Relaxed structures from a DFT study of Ir(cyclo[CCH2CH2CHCHCH2CH2CH])(MeCp) adsorbed on Ir(111) precovered with 3.7 N per nm²

They can include metastable forms and reference structures, such as a clean host or a free molecule. Learned potentials proposed many of the starting structures, and made any amorphous part.

A slab (C14H18Ir151N6), relaxed in rev-vdW-DF2 with the first 100 atoms held:
189
Lattice="13.643 0 0 -6.8215 11.8152 0 0 0 30" pbc="T T F"
Ir 1.364 0.788 6
Ir 4.093 0.788 6
Ir 6.821 0.788 6
Ir 9.55 0.788 6
Ir 12.279 0.788 6
Ir 0 3.151 6
Ir 2.729 3.151 6
Ir 5.457 3.151 6
Ir 8.186 3.151 6
Ir 10.914 3.151 6
Ir -1.364 5.514 6
Ir 1.364 5.514 6
Ir 4.093 5.514 6
Ir 6.822 5.514 6
Ir 9.55 5.514 6
Ir -2.729 7.877 6
Ir 0 7.877 6
Ir 2.729 7.877 6
Ir 5.457 7.877 6
Ir 8.186 7.877 6
Ir -4.093 10.24 6
Ir -1.364 10.24 6
Ir 1.364 10.24 6
Ir 4.093 10.24 6
Ir 6.822 10.24 6
Ir 0 0 8.228
Ir 2.729 0 8.228
Ir 5.457 0 8.228
Ir 8.186 0 8.228
Ir 10.914 0 8.228
Ir -1.364 2.363 8.228
Ir 1.364 2.363 8.228
Ir 4.093 2.363 8.228
Ir 6.822 2.363 8.228
Ir 9.55 2.363 8.228
Ir -2.729 4.726 8.228
Ir 0 4.726 8.228
Ir 2.729 4.726 8.228
Ir 5.457 4.726 8.228
Ir 8.186 4.726 8.228
Ir -4.093 7.089 8.228
Ir -1.364 7.089 8.228
Ir 1.364 7.089 8.228
Ir 4.093 7.089 8.228
Ir 6.821 7.089 8.228
Ir -5.457 9.452 8.228
Ir -2.729 9.452 8.228
Ir 0 9.452 8.228
Ir 2.729 9.452 8.228
Ir 5.457 9.452 8.228
Ir 0 1.575 10.456
Ir 2.729 1.575 10.456
Ir 5.457 1.575 10.456
Ir 8.186 1.575 10.456
Ir 10.914 1.575 10.456
Ir -1.364 3.938 10.456
Ir 1.364 3.938 10.456
Ir 4.093 3.938 10.456
Ir 6.822 3.938 10.456
Ir 9.55 3.938 10.456
Ir -2.729 6.301 10.456
Ir 0 6.301 10.456
Ir 2.729 6.301 10.456
Ir 5.457 6.301 10.456
Ir 8.186 6.301 10.456
Ir -4.093 8.665 10.456
Ir -1.364 8.665 10.456
Ir 1.364 8.665 10.456
Ir 4.093 8.665 10.456
Ir 6.821 8.665 10.456
Ir -5.457 11.027 10.456
Ir -2.729 11.027 10.456
Ir 0 11.027 10.456
Ir 2.729 11.027 10.456
Ir 5.457 11.027 10.456
Ir 1.364 0.788 12.684
Ir 4.093 0.788 12.684
Ir 6.821 0.788 12.684
Ir 9.55 0.788 12.684
Ir 12.279 0.788 12.684
Ir 0 3.151 12.684
Ir 2.729 3.151 12.684
Ir 5.457 3.151 12.684
Ir 8.186 3.151 12.684
Ir 10.914 3.151 12.684
Ir -1.364 5.514 12.684
Ir 1.364 5.514 12.684
Ir 4.093 5.514 12.684
Ir 6.822 5.514 12.684
Ir 9.55 5.514 12.684
Ir -2.729 7.877 12.684
Ir 0 7.877 12.684
Ir 2.729 7.877 12.684
Ir 5.457 7.877 12.684
Ir 8.186 7.877 12.684
Ir -4.093 10.24 12.684
Ir -1.364 10.24 12.684
Ir 1.364 10.24 12.684
Ir 4.093 10.24 12.684
Ir 6.822 10.24 12.684
Ir -0.002 0.001 14.84
Ir 4.089 2.369 14.848
Ir -2.723 4.721 14.844
Ir 6.821 7.092 14.837
Ir -2.727 9.451 14.836
Ir 2.729 0.011 14.921
Ir 1.374 2.373 14.927
Ir 6.823 2.363 14.908
Ir 9.554 2.358 14.854
Ir 12.267 2.355 14.918
Ir 0.006 4.736 14.904
Ir 2.721 4.737 14.915
Ir 5.453 4.728 14.907
Ir 8.196 4.722 14.922
Ir -4.085 7.087 14.921
Ir -1.351 7.074 14.941
Ir 1.365 7.071 14.942
Ir 4.092 7.083 14.915
Ir -5.459 9.456 14.918
Ir -0.015 9.468 14.879
Ir 2.718 9.453 14.886
Ir 5.466 9.452 14.898
Ir -1.369 11.813 14.905
Ir 1.392 11.804 14.908
Ir 4.07 11.808 14.927
Ir 4.117 8.681 17.035
Ir 10.906 1.52 17.134
Ir 2.729 1.582 17.136
Ir 0.001 1.651 17.137
Ir -1.344 3.917 17.116
Ir 6.823 3.933 17.052
Ir 1.347 3.994 17.142
Ir 4.098 4.004 17.143
Ir -2.747 6.313 17.133
Ir 8.196 6.301 17.141
Ir -1.314 8.649 17.133
Ir -4.104 8.669 17.139
Ir 1.311 8.66 17.07
Ir 6.833 8.677 17.128
Ir -5.444 11.035 17.135
Ir 0.027 11.038 17.066
Ir 5.404 10.994 17.128
Ir -2.731 11.058 17.146
Ir 5.509 1.53 17.158
Ir 8.134 1.514 17.158
Ir 9.478 3.947 17.213
Ir 5.403 6.279 17.162
Ir 2.77 6.34 17.324
Ir -0.011 6.355 17.363
Ir 2.715 10.928 17.481
N -0.015 0.036 18.228
N 4.114 2.394 18.249
N 9.531 2.239 18.295
N -2.684 4.738 18.278
N 6.801 7.081 18.276
N -2.703 9.452 18.256
C 1.396 4.599 19.194
Ir 2.704 8.579 19.24
C 0.076 5.258 19.307
C 2.382 5.736 19.368
C 2.654 10.747 19.5
H -0.822 4.696 19.565
C 0.189 6.661 19.573
H 0.558 10.182 19.648
H 5.688 10.533 19.74
H 1.565 3.683 19.781
H 3.334 5.477 19.846
H 10.958 0.453 19.858
C 1.624 6.901 19.968
H -1.9 7.038 20.006
H -0.875 8.489 20.073
H 5.299 8.212 20.163
C 1.53 10.127 20.158
C -0.904 7.411 20.281
C 3.768 11.351 20.34
C 4.524 8.915 20.489
C 4.939 10.364 20.522
H 1.649 6.9 21.073
C 3.482 8.414 21.297
H 3.349 11.66 21.31
H -0.772 7.272 21.371
H 5.455 10.569 21.48
H 3.555 7.355 21.562
C 1.451 9.969 21.665
H 0.558 9.363 21.879
H 1.271 10.95 22.143
C 2.694 9.278 22.28
H 3.375 10.028 22.714
H 2.369 8.648 23.122

A slab (C14H18Ir151N6), relaxed in rev-vdW-DF2 with the first 100 atoms held:
189
Lattice="13.643 0 0 -6.8215 11.8152 0 0 0 30" pbc="T T F"
Ir 1.364 0.788 6
Ir 4.093 0.788 6
Ir 6.821 0.788 6
Ir 9.55 0.788 6
Ir 12.279 0.788 6
Ir 0 3.151 6
Ir 2.729 3.151 6
Ir 5.457 3.151 6
Ir 8.186 3.151 6
Ir 10.914 3.151 6
Ir -1.364 5.514 6
Ir 1.364 5.514 6
Ir 4.093 5.514 6
Ir 6.822 5.514 6
Ir 9.55 5.514 6
Ir -2.729 7.877 6
Ir 0 7.877 6
Ir 2.729 7.877 6
Ir 5.457 7.877 6
Ir 8.186 7.877 6
Ir -4.093 10.24 6
Ir -1.364 10.24 6
Ir 1.364 10.24 6
Ir 4.093 10.24 6
Ir 6.822 10.24 6
Ir 0 0 8.228
Ir 2.729 0 8.228
Ir 5.457 0 8.228
Ir 8.186 0 8.228
Ir 10.914 0 8.228
Ir -1.364 2.363 8.228
Ir 1.364 2.363 8.228
Ir 4.093 2.363 8.228
Ir 6.822 2.363 8.228
Ir 9.55 2.363 8.228
Ir -2.729 4.726 8.228
Ir 0 4.726 8.228
Ir 2.729 4.726 8.228
Ir 5.457 4.726 8.228
Ir 8.186 4.726 8.228
Ir -4.093 7.089 8.228
Ir -1.364 7.089 8.228
Ir 1.364 7.089 8.228
Ir 4.093 7.089 8.228
Ir 6.821 7.089 8.228
Ir -5.457 9.452 8.228
Ir -2.729 9.452 8.228
Ir 0 9.452 8.228
Ir 2.729 9.452 8.228
Ir 5.457 9.452 8.228
Ir 0 1.575 10.456
Ir 2.729 1.575 10.456
Ir 5.457 1.575 10.456
Ir 8.186 1.575 10.456
Ir 10.914 1.575 10.456
Ir -1.364 3.938 10.456
Ir 1.364 3.938 10.456
Ir 4.093 3.938 10.456
Ir 6.822 3.938 10.456
Ir 9.55 3.938 10.456
Ir -2.729 6.301 10.456
Ir 0 6.301 10.456
Ir 2.729 6.301 10.456
Ir 5.457 6.301 10.456
Ir 8.186 6.301 10.456
Ir -4.093 8.665 10.456
Ir -1.364 8.665 10.456
Ir 1.364 8.665 10.456
Ir 4.093 8.665 10.456
Ir 6.821 8.665 10.456
Ir -5.457 11.027 10.456
Ir -2.729 11.027 10.456
Ir 0 11.027 10.456
Ir 2.729 11.027 10.456
Ir 5.457 11.027 10.456
Ir 1.364 0.788 12.684
Ir 4.093 0.788 12.684
Ir 6.821 0.788 12.684
Ir 9.55 0.788 12.684
Ir 12.279 0.788 12.684
Ir 0 3.151 12.684
Ir 2.729 3.151 12.684
Ir 5.457 3.151 12.684
Ir 8.186 3.151 12.684
Ir 10.914 3.151 12.684
Ir -1.364 5.514 12.684
Ir 1.364 5.514 12.684
Ir 4.093 5.514 12.684
Ir 6.822 5.514 12.684
Ir 9.55 5.514 12.684
Ir -2.729 7.877 12.684
Ir 0 7.877 12.684
Ir 2.729 7.877 12.684
Ir 5.457 7.877 12.684
Ir 8.186 7.877 12.684
Ir -4.093 10.24 12.684
Ir -1.364 10.24 12.684
Ir 1.364 10.24 12.684
Ir 4.093 10.24 12.684
Ir 6.822 10.24 12.684
Ir 0.001 0 14.841
Ir -2.722 4.727 14.834
Ir 6.819 7.088 14.839
Ir -2.727 9.453 14.837
Ir 2.732 0.008 14.919
Ir 5.463 0.011 14.933
Ir 12.271 2.349 14.914
Ir 1.371 2.372 14.924
Ir 4.097 2.368 14.855
Ir 6.814 2.367 14.86
Ir 9.546 2.36 14.902
Ir 0.002 4.736 14.902
Ir 2.718 4.737 14.916
Ir 5.455 4.72 14.915
Ir 8.181 4.726 14.918
Ir -4.087 7.089 14.925
Ir -1.352 7.073 14.94
Ir 1.367 7.069 14.944
Ir 4.088 7.087 14.918
Ir -5.458 9.453 14.92
Ir -0.013 9.467 14.873
Ir 2.719 9.455 14.883
Ir 5.463 9.451 14.896
Ir 1.375 11.804 14.906
Ir 4.078 11.802 14.901
Ir 4.112 8.69 17.034
Ir 10.883 1.525 17.067
Ir 2.725 1.585 17.137
Ir 0.008 1.65 17.144
Ir -1.35 3.885 17.115
Ir 9.515 3.927 17.119
Ir 1.336 3.995 17.14
Ir 4.07 4.011 17.149
Ir 6.846 3.952 17.141
Ir -2.747 6.316 17.134
Ir 8.193 6.306 17.145
Ir -1.319 8.65 17.131
Ir -4.103 8.668 17.143
Ir 1.318 8.669 17.07
Ir 6.827 8.684 17.128
Ir -5.447 11.035 17.133
Ir 0.033 11.012 17.056
Ir 5.409 10.996 17.123
Ir -2.733 11.064 17.145
Ir 5.466 1.527 17.239
Ir 8.266 1.516 17.171
Ir 5.404 6.276 17.158
Ir 2.765 6.354 17.327
Ir -0.016 6.357 17.351
Ir 2.719 11 17.487
N -0.021 0.037 18.23
N 10.892 4.694 18.241
N 6.941 2.386 18.289
N 4.012 2.456 18.299
N 6.799 7.091 18.273
N -2.705 9.458 18.259
C 1.375 4.61 19.19
Ir 2.711 8.587 19.238
C 0.055 5.273 19.294
C 2.363 5.745 19.367
C 2.664 10.757 19.5
H -0.845 4.713 19.552
C 0.173 6.676 19.562
H 0.566 10.199 19.643
H 1.541 3.696 19.779
H 5.7 10.538 19.757
H 10.974 0.457 19.856
H 3.311 5.484 19.851
C 1.606 6.915 19.961
H -1.917 7.064 19.988
H -0.883 8.507 20.065
H 5.302 8.217 20.166
C 1.538 10.137 20.155
C -0.92 7.429 20.268
C 3.778 11.358 20.344
C 4.527 8.92 20.491
C 4.946 10.368 20.533
H 1.629 6.924 21.065
C 3.481 8.418 21.295
H 3.357 11.672 21.313
H -0.793 7.285 21.358
H 5.454 10.568 21.497
H 3.55 7.358 21.558
C 1.455 9.976 21.661
H 0.56 9.371 21.871
H 1.274 10.957 22.14
C 2.694 9.283 22.279
H 3.376 10.031 22.714
H 2.367 8.653 23.12

A slab (C14H18Ir151N6), relaxed in rev-vdW-DF2 with the first 100 atoms held:
189
Lattice="13.643 0 0 -6.8215 11.8152 0 0 0 30" pbc="T T F"
Ir 1.364 0.788 6
Ir 4.093 0.788 6
Ir 6.821 0.788 6
Ir 9.55 0.788 6
Ir 12.279 0.788 6
Ir 0 3.151 6
Ir 2.729 3.151 6
Ir 5.457 3.151 6
Ir 8.186 3.151 6
Ir 10.914 3.151 6
Ir -1.364 5.514 6
Ir 1.364 5.514 6
Ir 4.093 5.514 6
Ir 6.822 5.514 6
Ir 9.55 5.514 6
Ir -2.729 7.877 6
Ir 0 7.877 6
Ir 2.729 7.877 6
Ir 5.457 7.877 6
Ir 8.186 7.877 6
Ir -4.093 10.24 6
Ir -1.364 10.24 6
Ir 1.364 10.24 6
Ir 4.093 10.24 6
Ir 6.822 10.24 6
Ir 0 0 8.228
Ir 2.729 0 8.228
Ir 5.457 0 8.228
Ir 8.186 0 8.228
Ir 10.914 0 8.228
Ir -1.364 2.363 8.228
Ir 1.364 2.363 8.228
Ir 4.093 2.363 8.228
Ir 6.822 2.363 8.228
Ir 9.55 2.363 8.228
Ir -2.729 4.726 8.228
Ir 0 4.726 8.228
Ir 2.729 4.726 8.228
Ir 5.457 4.726 8.228
Ir 8.186 4.726 8.228
Ir -4.093 7.089 8.228
Ir -1.364 7.089 8.228
Ir 1.364 7.089 8.228
Ir 4.093 7.089 8.228
Ir 6.821 7.089 8.228
Ir -5.457 9.452 8.228
Ir -2.729 9.452 8.228
Ir 0 9.452 8.228
Ir 2.729 9.452 8.228
Ir 5.457 9.452 8.228
Ir 0 1.575 10.456
Ir 2.729 1.575 10.456
Ir 5.457 1.575 10.456
Ir 8.186 1.575 10.456
Ir 10.914 1.575 10.456
Ir -1.364 3.938 10.456
Ir 1.364 3.938 10.456
Ir 4.093 3.938 10.456
Ir 6.822 3.938 10.456
Ir 9.55 3.938 10.456
Ir -2.729 6.301 10.456
Ir 0 6.301 10.456
Ir 2.729 6.301 10.456
Ir 5.457 6.301 10.456
Ir 8.186 6.301 10.456
Ir -4.093 8.665 10.456
Ir -1.364 8.665 10.456
Ir 1.364 8.665 10.456
Ir 4.093 8.665 10.456
Ir 6.821 8.665 10.456
Ir -5.457 11.027 10.456
Ir -2.729 11.027 10.456
Ir 0 11.027 10.456
Ir 2.729 11.027 10.456
Ir 5.457 11.027 10.456
Ir 1.364 0.788 12.684
Ir 4.093 0.788 12.684
Ir 6.821 0.788 12.684
Ir 9.55 0.788 12.684
Ir 12.279 0.788 12.684
Ir 0 3.151 12.684
Ir 2.729 3.151 12.684
Ir 5.457 3.151 12.684
Ir 8.186 3.151 12.684
Ir 10.914 3.151 12.684
Ir -1.364 5.514 12.684
Ir 1.364 5.514 12.684
Ir 4.093 5.514 12.684
Ir 6.822 5.514 12.684
Ir 9.55 5.514 12.684
Ir -2.729 7.877 12.684
Ir 0 7.877 12.684
Ir 2.729 7.877 12.684
Ir 5.457 7.877 12.684
Ir 8.186 7.877 12.684
Ir -4.093 10.24 12.684
Ir -1.364 10.24 12.684
Ir 1.364 10.24 12.684
Ir 4.093 10.24 12.684
Ir 6.822 10.24 12.684
Ir 8.192 0.006 14.839
Ir -5.452 9.452 14.85
Ir -2.739 9.456 14.846
Ir -0.003 0.016 14.923
Ir 5.459 -0.001 14.911
Ir 10.911 0.024 14.904
Ir -1.348 2.374 14.911
Ir 1.349 2.371 14.883
Ir 4.086 2.378 14.892
Ir 6.829 2.364 14.914
Ir 9.562 2.36 14.922
Ir -2.724 4.727 14.908
Ir -0.021 4.718 14.907
Ir 2.725 4.729 14.935
Ir 5.423 4.719 14.942
Ir 8.183 4.719 14.851
Ir -1.366 7.093 14.891
Ir 1.367 7.092 14.852
Ir 4.086 7.085 14.853
Ir 6.822 7.082 14.927
Ir 9.546 7.092 14.93
Ir 2.728 9.447 14.913
Ir 0.001 9.46 14.918
Ir 5.459 9.452 14.912
Ir -4.101 11.796 14.886
Ir 2.75 1.508 17.034
Ir 1.347 3.948 17.044
Ir 5.429 1.606 17.07
Ir 8.193 1.605 17.134
Ir 10.999 1.6 17.142
Ir 9.573 3.921 17.112
Ir -2.705 6.311 17.064
Ir -0.054 6.3 17.119
Ir 5.463 6.293 17.142
Ir 8.177 6.319 17.147
Ir -1.355 8.675 17.135
Ir 1.343 8.709 17.137
Ir 6.829 8.662 17.146
Ir -0.001 11.042 17.142
Ir 5.426 11.041 17.064
Ir -2.703 11.079 17.141
Ir 6.742 3.898 17.161
Ir 2.721 6.261 17.199
Ir -4.09 8.618 17.244
Ir 4.129 8.729 17.165
Ir 2.794 11.001 17.15
Ir -5.475 11.084 17.157
Ir 0.054 1.558 17.33
Ir -1.362 4 17.353
Ir 4.046 3.887 17.464
N 8.166 4.709 18.24
N 8.225 0.013 18.258
N 1.269 7.142 18.271
N 4.167 7.149 18.298
N -2.633 9.533 18.316
N 8.107 9.543 18.318
C 11.504 1.894 19.193
Ir 2.003 2.739 19.213
C 11.415 3.372 19.297
H 5.153 1.216 19.409
C -0.66 1.603 19.364
C 3.864 3.862 19.491
H 10.481 3.869 19.575
C -0.947 3.967 19.561
H 2.315 5.38 19.727
H 13.23 0.65 19.847
H 10.794 1.3 19.789
C -0.011 2.84 19.949
H 5.934 3.388 19.856
H 3.02 0.279 20.024
H -1.651 5.972 19.982
H 0.113 5.792 20.095
C 2.77 4.497 20.186
C 4.709 1.664 20.327
C 4.95 3.177 20.304
C -0.843 5.286 20.276
C 3.247 1.294 20.368
H 0.029 2.819 21.054
H 5.246 1.184 21.168
C 2.306 1.906 21.232
H 4.972 3.6 21.32
H -0.931 5.1 21.363
H 1.44 1.288 21.488
C 2.618 4.426 21.695
H 1.646 4.884 21.936
H 3.379 5.06 22.187
C 2.651 2.984 22.258
H 3.639 2.759 22.692
H 1.938 2.912 23.093

A slab (C14H18Ir151N6), relaxed in rev-vdW-DF2 with the first 100 atoms held:
189
Lattice="13.643 0 0 -6.8215 11.8152 0 0 0 30" pbc="T T F"
Ir 1.364 0.788 6
Ir 4.093 0.788 6
Ir 6.821 0.788 6
Ir 9.55 0.788 6
Ir 12.279 0.788 6
Ir 0 3.151 6
Ir 2.729 3.151 6
Ir 5.457 3.151 6
Ir 8.186 3.151 6
Ir 10.914 3.151 6
Ir -1.364 5.514 6
Ir 1.364 5.514 6
Ir 4.093 5.514 6
Ir 6.822 5.514 6
Ir 9.55 5.514 6
Ir -2.729 7.877 6
Ir 0 7.877 6
Ir 2.729 7.877 6
Ir 5.457 7.877 6
Ir 8.186 7.877 6
Ir -4.093 10.24 6
Ir -1.364 10.24 6
Ir 1.364 10.24 6
Ir 4.093 10.24 6
Ir 6.822 10.24 6
Ir 0 0 8.228
Ir 2.729 0 8.228
Ir 5.457 0 8.228
Ir 8.186 0 8.228
Ir 10.914 0 8.228
Ir -1.364 2.363 8.228
Ir 1.364 2.363 8.228
Ir 4.093 2.363 8.228
Ir 6.822 2.363 8.228
Ir 9.55 2.363 8.228
Ir -2.729 4.726 8.228
Ir 0 4.726 8.228
Ir 2.729 4.726 8.228
Ir 5.457 4.726 8.228
Ir 8.186 4.726 8.228
Ir -4.093 7.089 8.228
Ir -1.364 7.089 8.228
Ir 1.364 7.089 8.228
Ir 4.093 7.089 8.228
Ir 6.821 7.089 8.228
Ir -5.457 9.452 8.228
Ir -2.729 9.452 8.228
Ir 0 9.452 8.228
Ir 2.729 9.452 8.228
Ir 5.457 9.452 8.228
Ir 0 1.575 10.456
Ir 2.729 1.575 10.456
Ir 5.457 1.575 10.456
Ir 8.186 1.575 10.456
Ir 10.914 1.575 10.456
Ir -1.364 3.938 10.456
Ir 1.364 3.938 10.456
Ir 4.093 3.938 10.456
Ir 6.822 3.938 10.456
Ir 9.55 3.938 10.456
Ir -2.729 6.301 10.456
Ir 0 6.301 10.456
Ir 2.729 6.301 10.456
Ir 5.457 6.301 10.456
Ir 8.186 6.301 10.456
Ir -4.093 8.665 10.456
Ir -1.364 8.665 10.456
Ir 1.364 8.665 10.456
Ir 4.093 8.665 10.456
Ir 6.821 8.665 10.456
Ir -5.457 11.027 10.456
Ir -2.729 11.027 10.456
Ir 0 11.027 10.456
Ir 2.729 11.027 10.456
Ir 5.457 11.027 10.456
Ir 1.364 0.788 12.684
Ir 4.093 0.788 12.684
Ir 6.821 0.788 12.684
Ir 9.55 0.788 12.684
Ir 12.279 0.788 12.684
Ir 0 3.151 12.684
Ir 2.729 3.151 12.684
Ir 5.457 3.151 12.684
Ir 8.186 3.151 12.684
Ir 10.914 3.151 12.684
Ir -1.364 5.514 12.684
Ir 1.364 5.514 12.684
Ir 4.093 5.514 12.684
Ir 6.822 5.514 12.684
Ir 9.55 5.514 12.684
Ir -2.729 7.877 12.684
Ir 0 7.877 12.684
Ir 2.729 7.877 12.684
Ir 5.457 7.877 12.684
Ir 8.186 7.877 12.684
Ir -4.093 10.24 12.684
Ir -1.364 10.24 12.684
Ir 1.364 10.24 12.684
Ir 4.093 10.24 12.684
Ir 6.822 10.24 12.684
Ir 4.1 7.084 14.842
Ir -0.008 9.45 14.837
Ir 4.093 11.812 14.845
Ir -0.002 0.004 14.9
Ir 2.725 0.002 14.851
Ir -1.364 2.367 14.898
Ir 1.371 2.373 14.912
Ir 4.09 2.377 14.915
Ir 6.819 2.36 14.859
Ir 9.555 2.362 14.902
Ir 0.005 4.727 14.857
Ir 2.749 4.724 14.93
Ir 5.44 4.744 14.901
Ir 8.185 4.741 14.871
Ir 10.91 4.728 14.914
Ir -1.354 7.087 14.904
Ir 1.359 7.088 14.92
Ir 9.528 7.088 14.897
Ir -5.45 9.445 14.916
Ir 5.473 9.441 14.927
Ir -2.74 9.461 14.928
Ir 2.726 9.455 14.915
Ir -1.384 11.806 14.912
Ir 1.369 11.801 14.895
Ir 6.832 7.094 14.96
Ir 8.157 1.544 17.046
Ir -0.009 1.59 17.045
Ir 6.762 3.85 17.034
Ir 5.497 1.573 17.072
Ir -2.703 6.333 17.056
Ir 0.003 6.304 17.143
Ir 2.691 6.297 17.112
Ir 1.355 8.671 17.141
Ir 4.07 8.707 17.097
Ir -5.509 11.041 17.112
Ir -2.721 11.024 17.138
Ir 2.722 11.027 17.141
Ir 5.493 11.011 17.15
Ir 2.735 1.647 17.165
Ir 10.904 1.642 17.167
Ir -1.435 3.91 17.163
Ir 1.449 3.916 17.185
Ir 9.572 3.896 17.166
Ir 5.492 6.265 17.159
Ir -4.09 8.624 17.169
Ir -1.424 8.643 17.161
Ir -0.014 11.087 17.156
Ir 8.235 6.339 17.272
Ir 6.813 8.688 17.323
Ir 4.1 3.896 17.556
N 2.717 0.012 18.243
N 4.042 7.141 18.206
N 10.931 0.021 18.266
N 8.092 4.619 18.288
N -0.002 4.693 18.251
N -0.033 9.466 18.268
C -4.689 8.401 19.218
C 7.642 9.095 19.304
Ir 6.301 4.903 19.384
C 8.628 6.936 19.397
H 5.831 1.497 19.521
C 6.591 8.144 19.503
C 4.302 4.027 19.588
H -2.948 6.313 19.631
H 7.559 10.145 19.594
H 5.598 8.438 19.847
H -3.867 8.8 19.833
H 3.575 2.018 19.911
H 3.927 6.149 19.898
C 7.2 6.835 19.939
H 9.523 5.074 20.134
C 9.707 6.155 20.107
H 7.757 2.757 20.156
C 4.399 5.262 20.322
C 5.673 2.1 20.441
C 4.273 2.725 20.382
C 6.784 3.12 20.514
H 7.192 6.813 21.048
H 9.788 6.525 21.147
H 5.755 1.383 21.281
H 3.881 2.928 21.39
C 6.8 4.239 21.398
H 7.788 4.62 21.673
C 4.514 5.323 21.839
H 4.66 6.385 22.094
H 3.559 5.03 22.313
C 5.692 4.505 22.413
H 5.339 3.54 22.811
H 6.12 5.044 23.271
